Calculated properties

We ran MACE-MPA-0 (machine-learned potential) on B6 N1 P3 Sb2 (space group No. 156) and found that its enthalpy of formation is 0.16 eV atom⁻¹.
Experiment gives MgAl2O4 (Fd-3m) a formation enthalpy of -2288 kJ/mol (spinel, 298 K). When MgAl2O4 spinel (space group No. 227) is calculated with GGA-PBEsol, the enthalpy of formation is -3.10 eV atom⁻¹.
We ran GGA-PBEsol on MoP (space group Fm-3m) and found that its enthalpy of formation is -0.06 eV atom⁻¹.
We ran WC on Sr3Nb2ZrO9 (strontium niobium zirconium oxide) (space group No. 164) and found that its enthalpy of formation is -3.20 eV atom⁻¹.
When ZrTiCo2P2 (space group P-4m2) is calculated with r2SCAN+rVV10, the enthalpy of formation is -1.01 eV atom⁻¹.
When SrPbRu2O6 (strontium lead ruthenium oxide) (space group No. 51) (ordered Pmma structure with 67% unlike-atom pairs) is calculated with GGA-PBEsol (remark: doubtful: it includes the strain energy of another functional's geometry), the enthalpy of formation is -1.63 eV atom⁻¹.
We ran PET-OMAD-S (machine-learned potential) on Ga1 In1 P1 Sb1 (space group No. 119) and found that its enthalpy of formation is -0.13 eV atom⁻¹.
We ran DFT-LDA on As3 Bi1 Ga1 In3 (space group No. 38) and found that its enthalpy of formation is -0.10 eV atom⁻¹.
We ran GGA-PBE on SnZrNb2O8 (tin zirconium niobium oxide) (space group No. 25) (remark: doubtful: it includes the strain energy of another functional's geometry) and found that its enthalpy of formation is -2.39 eV atom⁻¹.
When Au2PCl (space group R3m) is calculated with r²SCAN, the enthalpy of formation is -0.03 eV atom⁻¹.
We ran GGA-PBE on K2ZnZrSe4 (potassium zinc zirconium selenide) (space group No. 216) and found that its enthalpy of formation is -0.84 eV atom⁻¹.
When BiAlO3 (bismuth aluminum oxide) (space group No. 160) is calculated with GGA-PBE, the enthalpy of formation is -2.08 eV atom⁻¹.
We ran vdW-DF-cx on FeNiC2O6 (space group R-3) (remark: not the ground state; doubtful: it includes the strain energy of another functional's geometry) and found that its enthalpy of formation is -1.34 eV atom⁻¹.
When Pb2ZrSnSe6 (space group Cm) is calculated with MACE-MPA-0 (machine-learned potential), the enthalpy of formation is -0.62 eV atom⁻¹.
We ran GGA-PBE on intermetallic Ca4Ni19In5 (space group No. 6) and found that its enthalpy of formation is -0.17 eV atom⁻¹.
We ran PET-OMAD-S (machine-learned potential) on LiPbAlBi2 (space group Pmmm) (remark: doubtful: it relaxed to a cell whose proportions differ from the given one's by over 8%) and found that its enthalpy of formation is 0.16 eV atom⁻¹.